Simulation summary

According to r²SCAN, a Ga atom (bonded to 4 O; 3.40 Å from the defect) at an O vacancy holding one H (charge -1; as H on metal; the missing O was bonded to 1 In and 2 Ga; nearest metals Ga at 1.6 Å, In at 1.7 Å, Ga at 2.2 Å, Ga at 3.3 Å and In at 3.4 Å) in amorphous indium-gallium oxide (1:5 In:Ga) (remark: not checked against measurements; a learned potential made the glass; metals trap two of the electrons, and in HSE06 such forms are almost never as stable as charge +1; includes a lasting rearrangement of the glass; without the cell's charged background, about 0.2 eV higher per unit of positive charge; with the core hole its sign may differ) has a Ga 1s binding energy shift in the initial-state approximation, relative to the Ga mean in the pristine film of 0.01 eV and an initial-state ΔBE(Ga 1s) vs. the same atom without the defect of 0.12 eV.
According to r²SCAN, a Ga atom (bonded to 4 O; 3.76 Å from the defect) at interstitial H (charge +1; as a hydroxyl; nearest metals Ga at 2.4 Å, Ga at 2.5 Å, Ga at 2.5 Å, Zn at 3.0 Å and Ga at 3.1 Å) in amorphous gallium-zinc oxide (5:1 Ga:Zn) (remark: not checked against measurements; a learned potential made the glass; without the cell's charged background, about 0.2 eV higher per unit of positive charge; with the core hole its sign may differ) has a Ga 1s binding energy shift in the initial-state approximation, relative to the Ga mean in the pristine film of 0.01 eV and an initial-state ΔBE(Ga 1s) vs. the same atom without the defect of 0.05 eV.
At the r²SCAN level, a Ga atom (bonded to 4 O; 2.89 Å from the defect) at an O vacancy with one H 2.6 Å away (charge -1; as H on metal; the missing O was bonded to 1 In and 2 Ga; the metals nearest to the vacant site are Ga at 1.4 Å, In at 1.9 Å, Ga at 2.1 Å, Zn at 3.1 Å and Ga at 3.4 Å) in amorphous oxide with a metal composition of In:Ga:Zn = 1:4:1 (remark: not checked against measurements; a learned potential made the glass; metals trap two of the electrons, and in HSE06 such forms are almost never as stable as charge +1; without the cell's charged background, about 0.2 eV higher per unit of positive charge; with the core hole its sign may differ) shows a Ga 1s binding energy shift in the initial-state approximation, relative to the Ga mean in the pristine film of -0.08 eV and an initial-state ΔBE(Ga 1s) vs. the same atom without the defect of -0.05 eV.
According to r²SCAN, a Ga atom (bonded to 5 O; 2.37 Å from the defect) at interstitial H (charge -1; as H on metal; nearest metals Zn at 1.7 Å, Zn at 1.9 Å, In at 2.3 Å, Ga at 2.4 Å and Zn at 3.1 Å) in amorphous oxide with a metal composition of In:Ga:Zn = 5:1:3 (remark: not checked against measurements; a learned potential made the glass; usually not the lowest form at this charge; without the cell's charged background, about 0.2 eV higher per unit of positive charge; with the core hole its sign may differ) has a Ga 1s binding energy shift in the initial-state approximation, relative to the Ga mean in the pristine film of -0.27 eV and an initial-state ΔBE(Ga 1s) vs. the same atom without the defect of 0.00 eV.